formula; symmetry; system; functional; remark; formation energy relative to that of interstitial O next to a vacancy of Al, vacancy on the 8d Al site [eV]
Al3Ni; Pnma; rearranged defect that replaces one Al with O; r2SCAN meta-GGA; not checked against measurements; -0.54